Computed values

At the HSE06+rVV10 on r2SCAN+rVV10 geometries level, a single Ni atom on freestanding monolayer h-BN with a single B vacancy whose 3 rim atoms are exchanged for O (remark: the same calculation in r2SCAN+rVV10 missed its lab check; an electronic state is unsure) shows an energy relative to the free atom (at the transition state for passing through) of 1.32 eV and an energy relative to an adatom on the pristine sheet (at the transition state for passing through) of 1.55 eV.

At the RPBE on r2SCAN+rVV10 geometries level, single Pt atom on freestanding pristine monolayer 1T-HfS2 (remark: the same calculation in r2SCAN+rVV10 missed its lab check; may not be converged) shows an energy relative to the free atom (at the transition state for passing through) of -1.31 eV.